Simulation summary

| compound | functional | remark | thermochemical threshold at 0 K [eV] |
|---|---|---|---|
| gas-phase dissociative ionization e⁻ + AlMe3(SMe2) → AlMe3 + Me2S⁺ + 2 e⁻ | B2GP-PLYP-D3(BJ)//ωB97X-D3(BJ) | not checked against measurements | 9.27 |
| Br⁻ production by DEA to gas-phase NF₂Br with NF₂ as the neutral fragment | PBE0-D3(BJ)//ωB97X-D3(BJ) | not checked against measurements | -2.32 |